Simulation summary

- tetragonal HfO₂, Na in an interstitial position (Naᵢ): DD-RSH-CAM nearest-neighbour distance dNN of Na (neighbour: O), charge +1 2.17 angstrom